First-principles data

According to DFT (r2SCAN), the (100) surface of sulvanite-type Cu3TaSe4 (P-43m) has an ionization energy of 4.68 eV. According to RPBE, L12 Ni₃Cu (111) (slab: large) has an adsorption energy of F by RPBE of 0.03 eV. According to PBE0, monoclinic LiTl₁₁Pa₄F₃₂ (#8) has a density of 6.68 g/cm³ and an energy above competing phases of 12 meV/atom. At the r²SCAN+rVV10 level, Hf5Pt2Cu3In3Pb2 (Cm) shows a shear modulus of 67 GPa and a Young's modulus of 170 GPa.